First-principles data

Calculations on a two-dimensional (2D) nanosheet of MnFeCl₄ (space group C2/m, No. 12) (thickness 1 layer) with rev-vdW-DF2 yield a mean distance to the closest neighbouring atom of 2.479 angstrom, a thickness d from the bottommost to the topmost atom of 2.807 angstrom, a cell length a of 3.563 angstrom and a b of 6.231 angstrom.

With PBE+D3(BJ), we obtain for a sheet of HfSeTe (space group P2/m) (1 layer) a mean distance to the closest neighbouring atom of 2.742 angstrom, a thickness d from the bottommost to the topmost atom of 3.713 angstrom, a cell length a of 3.807 angstrom and a b of 6.600 angstrom.

Calculations on the (110) ZnCl₂ surface (space group I4̄2d, No. 122) (slab thickness = 10.3 Å) with PBE yield a mean distance to the closest neighbouring atom of 2.242 angstrom, a separation of the film's two opposite outermost atomic planes of 9.730 angstrom and a smallest interatomic separation of 2.118 angstrom.

Calculations on the (001) pyrite-type CdS₂ surface (space group Pa3̄, No. 205) (slab thickness = 12.6 Å) with PBEsol yield a mean distance to the closest neighbouring atom of 2.266 angstrom, a separation of the film's two opposite outermost atomic planes of 10.86 angstrom and a smallest interatomic separation of 2.081 angstrom.

With r²SCAN, we obtain for the (0001) alpha-quartz SiO₂ surface (slab thickness = 5.5 Å) a mean distance to the closest neighbouring atom of 1.567 angstrom, a separation of the film's two opposite outermost atomic planes of 4.515 angstrom and a smallest interatomic separation of 1.514 angstrom.

Calculations on the (110) Ga₃AsSb₂ surface (space group Cmc2₁, No. 36) (slab thickness = 12.4 Å) with PBEsol yield a mean distance to the closest neighbouring atom of 2.503 angstrom, a separation of the film's two opposite outermost atomic planes of 11.54 angstrom and a smallest interatomic separation of 2.396 angstrom.

Calculations on the (101̄0) Sc₂In surface (space group P6₃/mmc, No. 194) (slab thickness = 4.3 Å) with PBEsol yield a mean distance to the closest neighbouring atom of 2.915 angstrom, a separation of the film's two opposite outermost atomic planes of 3.081 angstrom and a smallest interatomic separation of 2.825 angstrom.

Calculations on the (111) TiGa₃ surface (space group Pm3̄m, No. 221) (slab thickness = 9.1 Å) with r²SCAN yield a mean distance to the closest neighbouring atom of 2.704 angstrom, a separation of the film's two opposite outermost atomic planes of 7.304 angstrom and a smallest interatomic separation of 2.648 angstrom.